Calculated properties

Sc2ZrN3 (P63/mmc) was studied in r2SCAN, where its max. atomic moment equals 0.22 Bohr magnetons, its magnetisation μ0M equals 0.00 T, its abs((N_↑ − N_↓)/(N_↑ + N_↓)) at EF equals 0.00 % and its FM stabilisation energy against the most favourable competing order equals -9 meV per magnetic atom.
Within r2SCAN, ScHfTi (P-6m2) is found to have a max. atomic moment of 0.60 Bohr magnetons, a magnetisation μ0M of 0.00 T, an abs((N_↑ − N_↓)/(N_↑ + N_↓)) at EF of 0.00 % and a FM stabilisation energy against the most favourable competing order of -9 meV per magnetic atom.
Within r2SCAN+U, BiCu4Ti2TaO12 (P1) is found to have a max. atomic moment of 0.74 Bohr magnetons, a magnetisation μ0M of 0.00 T and a FM stabilisation energy against the most favourable competing order of -2 meV per magnetic atom.
Within r2SCAN+U, NiPd4O5 (Cccm) is found to have a max. atomic moment of 1.60 Bohr magnetons, a magnetisation μ0M of 0.00 T, an abs((N_↑ − N_↓)/(N_↑ + N_↓)) at EF of 0.00 % and a FM stabilisation energy against the most favourable competing order of -7 meV per magnetic atom.
Within r2SCAN, Mn2Fe2PS3 (Amm2) is found to have a max. atomic moment of 4.22 Bohr magnetons, a magnetisation μ0M of 0.00 T and a FM stabilisation energy against the most favourable competing order of -166 meV per magnetic atom.
LiBaV2Si4O12 (C2/m) was studied in r2SCAN+U, where its max. atomic moment equals 1.84 Bohr magnetons, its magnetisation μ0M equals 0.00 T and its FM stabilisation energy against the most favourable competing order equals -15 meV per magnetic atom.
Sc3WN (Pm-3m) was studied in r2SCAN, where its max. atomic moment equals 0.59 Bohr magnetons, its magnetisation μ0M equals 0.15 T, its abs((N_↑ − N_↓)/(N_↑ + N_↓)) at EF equals 57 % and its FM stabilisation energy against the most favourable competing order equals 11 meV per magnetic atom.
Within r2SCAN, CaFeCoB6 (Imm2) is found to have a max. atomic moment of 1.64 Bohr magnetons, a magnetisation μ0M of 0.00 T, an abs((N_↑ − N_↓)/(N_↑ + N_↓)) at EF of 0.00 % and a FM stabilisation energy against the most favourable competing order of -22 meV per magnetic atom.